{"formula": "Mn7O12", "sg": "C2/m", "xc": "PBE", "calculated bandgap [eV]": 0.4}
{"formula": "double perovskite Ba2ErRuO6", "xc": "r2SCAN", "remark": "4f moments left out", "net spin moment [Bohr magnetons per atom]": 0.0}
{"formula": "KTlTe2", "sg": "I4/mcm", "xc": "r2SCAN+rVV10", "volume per atom [A^3/atom]": 34}
{"formula": "UPtGe", "sg": "R3m", "xc": "r2SCAN", "remark": "the magnetic order is undecided", "largest site-resolved magnetic moment [μ_B]": 1.91, "μ_0M [T]": 0.35, "absolute value of the spin polarization at E_F [%]": 94, "energy by which FM order is favored over the best competing order [meV per magnetic atom]": 3.8}
{"formula": "BaCdSn", "sg": "P6_3/mmc", "xc": "r2SCAN", "crystal density [g/cm³]": 5.92, "ΔE vs. competing phases [meV atom⁻¹]": -36, "crystal binding energy relative to isolated atoms [eV atom⁻¹]": 2.79, "DOS(E_F) [per eV per atom]": 0.07}
{"formula": "La3In", "sg": "I4/mmm", "xc": "r2SCAN", "remark": "the magnetic order is undecided", "largest site-resolved magnetic moment [μ_B]": 0.16, "μ_0M [T]": 0.06, "absolute value of the spin polarization at E_F [%]": 18, "energy by which FM order is favored over the best competing order [meV per magnetic atom]": 1.4}
{"formula": "(H3O)Na3(SO4)2·H2O", "sg": "P1", "xc": "HSE06", "calculated lowest direct bandgap [eV]": 7.00}
{"formula": "RaCd2As2", "sg": "P-3m1", "xc": "r2SCAN+rVV10", "crystal density [g/cm³]": 7.04, "crystal binding energy relative to isolated atoms [eV atom⁻¹]": 2.83}